First-principles data

r2SCAN predicts that Hf$_{5}$Re$_{4}$Cu (No. 123) has a net magnetic moment of 0.00 μB/atom.
r2SCAN predicts that InTaO4 (C2/c) has a net magnetic moment of 0.00 μB/atom.